First-principles data

- WAsI [P-6m2]: rev-vdW-DF2 electronic DOS in a window of about ±0.2 eV centered on the Fermi energy 0.867 states/eV per atom
- Mg2Co3Cu3C2 [P-4m2], at 2.5 GPa: DFT (r2SCAN) electronic DOS in a window of about ±0.2 eV centered on the Fermi energy 0.535 states/eV per atom
- B2 W0.5Mo0.5, initial structure: CsCl type: AM05 electronic DOS in a window of about ±0.2 eV centered on the Fermi energy 0.537 states/eV per atom, Hill-averaged shear modulus GH 145.3 GPa, Young's modulus (Voigt–Reuss–Hill average) 376.2 GPa, C11 530.5 GPa, C12 192.4 GPa, C44 131.3 GPa
- YSc2N3 [No. 164], -2% (10-10) biaxial strain: DFT (LDA) electronic DOS in a window of about ±0.2 eV centered on the Fermi energy 0.036 states/eV per atom
- FeNi3 [Pm-3m], on the lattice of FePd3: DFT (PBE) electronic DOS in a window of about ±0.2 eV centered on the Fermi energy 0.964 states/eV per atom, average electron speed at the Fermi level 2.608 10⁵ m/s, spin polarisation near the Fermi level -62.84 %, largest local magnetic moment (spin contribution) 3.178 μB; vs observed: unstrained FeNi3 (Cu3Au type (L1_2), Pm-3m): ordered moment 2.97 μB (for Fe, 298 K, neutron diffraction and magnetization)
- NaCl-type hafnium carbide, +3% biaxial (110) strain at constant perpendicular cell length: PBE+SOC electronic DOS in a window of about ±0.2 eV centered on the Fermi energy 0.143 states/eV per atom
- LiAc4HgGe2 [No. 166], +1% uniaxial deformation along [0001]: DFT (PBEsol) electronic DOS in a window of about ±0.2 eV centered on the Fermi energy 0.912 states/eV per atom, total energy per atom referenced to zero strain 0.458 meV/atom, uniaxial stress (+ tensile, − compressive) 0.546 GPa
- CoNiSi2 [No. 25]: DFT (PBEsol) electronic DOS in a window of about ±0.2 eV centered on the Fermi energy 0.398 states/eV per atom, average electron speed at the Fermi level 3.728 10⁵ m/s, spin polarisation near the Fermi level -22.13 %, largest local magnetic moment (spin contribution) 0.282 μB
- Cs2CuPBr6 [No. 123]: DFT (r2SCAN) electronic DOS in a window of about ±0.2 eV centered on the Fermi energy 0.157 states/eV per atom
- ordered Hf0.6Zr0.4C [No. 12]: DFT (PBE) electronic DOS in a window of about ±0.2 eV centered on the Fermi energy 0.144 states/eV per atom
- SnZrSSe3 [No. 6]: r2SCAN+D3(BJ) (remark: doubtful) electronic DOS in a window of about ±0.2 eV centered on the Fermi energy 0.073 states/eV per atom
- PbWSe4 [No. 10]: LDA (VWN) electronic DOS in a window of about ±0.2 eV centered on the Fermi energy 0.352 states/eV per atom
- ordered PdSn0.5Ge0.5 [No. 31], -3% uniaxial deformation along [100]: rVV10 electronic DOS in a window of about ±0.2 eV centered on the Fermi energy 0.282 states/eV per atom, uniaxial stress (+ tensile, − compressive) -1.040 GPa
- ReRu [No. 221]: RPBE electronic DOS in a window of about ±0.2 eV centered on the Fermi energy 1.621 states/eV per atom, average electron speed at the Fermi level 4.239 10⁵ m/s, spin polarisation near the Fermi level 7.14 %, largest local magnetic moment (spin contribution) 0.412 μB
- gold (Au): RPBE electronic DOS in a window of about ±0.2 eV centered on the Fermi energy 0.296 states/eV per atom, average electron speed at the Fermi level 13.26 10⁵ m/s, Hill-averaged shear modulus GH 16.68 GPa, Young's modulus (Voigt–Reuss–Hill average) 47.85 GPa, C11 135.0 GPa, C12 114.8 GPa; vs observed: shear modulus 27 GPa (polycrystal, pure, annealed), Young's modulus 81 GPa (fcc, 293 K), C11 186 GPa (fcc, single crystal, 298 K), C12 157 GPa (fcc)
- W3Ni2Al4 [No. 21]: rev-vdW-DF2 electronic DOS in a window of about ±0.2 eV centered on the Fermi energy 0.738 states/eV per atom